AlN(0001) with 3/4 ML of F (1 ML = one per top-layer Al atom), surface Al atom (bonded to F and 3 N; 1.7 Å below the adsorbate-free surface's top heavy atom) beside intact adsorbed SiH4, surface coverage 1.00 nm⁻² / HSE06 ΔSCF on r²SCAN+rVV10 geometries (remark: its lab check passed, but had no case like this; the slab has an unscreened polarization field; the slab's own field lowers the top's lines by roughly 0.55 eV against the substrate's; a bond of the surface opens) / Al 2p3/2 BE shift from the substrate signal: -0.31 eV